monoclinic HfO2 in P21/c, Ca on Hf's site next to interstitial Li, charge 0, spin 1/2, about C1 symmetry, nucleus: Hf with 7 O at 2.07 to 2.17 Å, 2.07 Å from the atom with the most spin
functional: HSE06
remark: this charge is never the stable one; the isotropic part lacks core polarization
isotropic hyperfine coupling constant of ¹⁷⁷Hf: -22.1 MHz
¹⁷⁷Hf anisotropic hyperfine parameter b (A∥ = a + 2b): 0.88 MHz